Simulation summary

crystal & system & theory & remark & Si-29 contact hyperfine constant [MHz] & anisotropic ²⁹Si hyperfine constant b (A∥ = a + 2b) [MHz] \\
\hline
zircon-type ZrSiO4 & substitutional Al impurity at the Si site, charge 0, spin 1/2, about Cs symmetry, nucleus: Si with 4 O at 1.62 to 1.64 Å, 3.98 Å from the atom with the most spin & DD-PBE0 on HSE06 geometries & a lower, rearranged state exists; the isotropic part lacks core polarization & 1.14 & -0.21 \\
zincblende carborundum & substitutional Al impurity at the Si site complexed with a substitutional B impurity at the Si site, 3C polytype, charge -1, spin 1/2, about Cs symmetry, nucleus: Si with 4 C at 1.88 to 1.90 Å, 1.89 Å from the atom with the most spin, mean of 2 alike & r²SCAN on HSE06 geometries & the isotropic part lacks core polarization & 20.0 & -0.59 \\